With r²SCAN-D4/SMD//B3LYP-D4, we obtain for the wet-etch step in which OH⁻, with N(CH₃)₄⁺ present, breaks the Si-Si bond of Si(OH)₂-Si on an edge of a ten-atom silicon cluster terminated by H (cluster model of the (100) Si face), in aqueous solution (3 additional explicit water molecules, 1 M preassociated etchant, associative pathway) (remark: this method missed its lab check; the change with temperature is unreliable) a log10 of the pseudo-first-order Eyring rate constant per bond in s⁻¹ at 80 °C and 1 mol/L preassociated etchant of 3.9. Calculations on Ge–Si bond cleavage in GeH₃-SiH₃ (a cluster model of SiGe) by aqueous F⁻ in the presence of NH₄⁺ (direct mechanism with no adduct intermediate, 3 additional explicit waters, preformed etchant complex at 1 mol/L) with ωB97M-V/C-PCM//B3LYP-D4 (remark: this method missed its lab check; the change with temperature is unreliable; rough, as its top isn't a saddle; ωB97M-V's barriers for Ge and SiGe are far above those from measured etch rates) yield a log10 of the pseudo-first-order Eyring rate constant per bond in s⁻¹ at 80 °C and 1 mol/L preassociated etchant of -14.0.